{"compound": "orthorhombic K₂OsCl₄Br₂", "space_group": "Imm2", "method": "revTPSS", "density of states within about 0.2 eV of the Fermi energy [states/eV per atom]": 0.543, "spin polarisation in the vicinity of the Fermi level [%]": -99.90, "maximum local spin moment [Bohr magnetons]": 1.450}
{"compound": "monoclinic Li₃Al₂Bi₂", "space_group": "C2/m", "method": "PBEsol", "density of states within about 0.2 eV of the Fermi energy [states/eV per atom]": 0.220}
{"compound": "rhombohedral ZrTi₂Nb₂N₅", "space_group": "R3m", "system": "[0001]–[1-100] shear strain: +1.5%", "method": "PBEsol", "density of states within about 0.2 eV of the Fermi energy [states/eV per atom]": 0.389}
{"compound": "trigonal AuBiSe₂", "space_group": "P3m1", "method": "SCAN", "density of states within about 0.2 eV of the Fermi energy [states/eV per atom]": 0.245, "Fermi velocity averaged over the Fermi surface [10⁵ m/s]": 4.318}